## lonsdaleite germanium, (10-11) slab, H-terminated 10.7 Å slab
WC results
ionization potential: 4.29 eV

## hcp yttrium (space group #194), (0001) slab, 8.4 Å thin film
WC results
density of states within about 0.2 eV of the Fermi level: 2.178 states/eV per atom

## Ga4As3N (space group #215), v(Ga)[0], 32-atom supercell, referenced to the pure elements
PET-OMAD-S (machine-learned potential) results
defect formation energy: 2.32 eV

## TiV4Si3 (space group I4/mcm), (101) surface, 6.3 Å film
PET-OMAD-S (machine-learned potential) results
surface energy: 2.31 J/m²